DFT results

Compound	Space group	Case	Method	Result	measured
BaAl2As2O7	R32	-	AFQMC on cohesion (against r2SCAN)	cohesive energy correction ΔE_coh from AFQMC -0.01 eV per atom	-
Ruddlesden-Popper Ba2SnO4	I4/mmm	-	r²SCAN	density ρ 6.60 g/cc; energy relative to competing phases -30 meV per atom; cohesive energy per atom 5.28 eV per atom	Ba2SnO4 (I4/mmm): density 6.4 g/cm³ (nanostructure, experimental, nanocrystalline powder, hydrostatic in toluene)
Ni2Fe5	I4/mmm	-	r²SCAN	density ρ 8.17 g/cc; energy relative to competing phases 35 meV per atom; cohesive energy per atom 4.70 eV per atom; N(E_F) 0.63 per eV per atom	-
calcium nitride bromide	R-3m	-	AFQMC on cohesion (against r2SCAN+rVV10)	cohesive energy correction ΔE_coh from AFQMC -0.31 eV per atom	-
Li3Ni5O10	P1	-	r2SCAN+U	bulk modulus K 110 GPa	-
Ni2BaP2	I4/mmm	-	r²SCAN	density ρ 5.73 g/cc; energy relative to competing phases -5 meV per atom; cohesive energy per atom 4.51 eV per atom; N(E_F) 0.66 per eV per atom	-
merwinite (tricalcium magnesium disilicate)	-	-	HSE06	calculated bandgap 6.81 eV	-
CrSr3Se5	P63/mcm	-	r²SCAN	E_f -1.72 eV per atom	-
Fe7Al12	P-1	-	r²SCAN	V/N 13.6 Å3/atom	-
barite-type calcium sulfate	-	-	diffusion Monte Carlo on cohesion (with LDA's fixed nodes)	DMC cohesive energy 4.99 eV per atom	CaSO4 (Cmcm): cohesive energy 2887.8 kJ/mol, or 4.9883 eV per atom (298 K, enthalpy of atomisation at 298.15 K)
YCoGa	Pnma	-	r²SCAN	N(E_F) 0.591 per eV per atom	-
AlV4C3 MAX phase	-	-	r2SCAN+DMFT at 600 K with a fixed double counting, paramagnetic	DMFT gap in the paramagnetic phase 0.0 eV; DMFT quasiparticle mass enhancement m*/m_b 1.19; γ per formula unit (DMFT) 8.2 mJ/(mol K²); maximum DMFT instantaneous local moment √⟨m_z²⟩ 1.75 μ_B; maximum persistent local moment μ_loc (one Cartesian component, paramagnetic DMFT) 0.09 μ_B	-
CoY3O6	Cmc21	-	HSE06	elastic modulus E at the HSE06 level 164 GPa; shear elastic modulus 62.9 GPa; K_HSE06 139 GPa	-
α-calcium nitride	-	non-spin-polarized	r²SCAN	density ρ 2.66 g/cc; cohesive energy per atom 4.12 eV per atom	Ca3N2 (Ia-3): density 2.63 g/cm³ (given as specific gravity)
β-silver gallium oxide	-	-	r2SCAN+rVV10	density ρ 6.49 g/cc; energy relative to competing phases 109 meV per atom; cohesive energy per atom 4.33 eV per atom	-
Na4CuO3	Cc	-	r2SCAN+U	V/N 14.4 Å3/atom	-